Simulation summary

At the r²SCAN level, NbCoPb (P-62m) shows a theoretical band gap of 0.00 eV.
According to DD-r2SCANH, Mg2PbZnTe4 (Pm) has a theoretical band gap of 1.47 eV.
According to HSE, B5PAs2Sb2 (I-4m2) has a theoretical band gap of 1.19 eV.
At the HSE level, Ba2AuCuAs2 (P-6m2) shows a theoretical band gap of 0.00 eV.
At the B3PW91 level, Ge3Cl2Br4 (P-3m1) shows a theoretical band gap of 3.47 eV.
According to GGA-PBEsol, Pt5Rh2Al7 (Cmmm) has a theoretical band gap of 0.00 eV.
At the HSE level, ordered Cd0.2Hg0.6Mg0.2Se (Imm2) (at 1.5 GPa) shows a theoretical band gap of 0.84 eV.
At the HSE level, CuIr7 (Fm-3m) shows a theoretical band gap of 0.00 eV.
According to HSE, ordered PbGe0.75Sn0.25 (Cmm2) (+2% biaxial strain in the (100) plane) has a theoretical band gap of 0.00 eV.
According to HSE06+D3, C16H10ZnN4O2 (P-1) has a theoretical band gap of 3.49 eV.
At the HSE level, Hf2FeIr3 (Cmmm) (-0.75% uniaxial strain along [001]) shows a theoretical band gap of 0.00 eV.
At the r²SCAN level, MgScTa (I4mm) shows a theoretical band gap of 0.00 eV.
According to HSE, InBN2 (P3m1) has a theoretical band gap of 1.90 eV.
According to PBEsol+D3(BJ), Li2CuSbS4 (Pc) (+2% biaxial strain in the (001) plane, other dimensions held) has a theoretical band gap of 0.82 eV.
According to r²SCAN, Ti4Ru5Al (P4/mmm) (+2.4% uniaxial strain along [100]) has a theoretical band gap of 0.00 eV.
At the GGA-PBEsol level, LiTaS3 (Pnma) (+3% biaxial strain in the (010) plane) shows a theoretical band gap of 0.51 eV.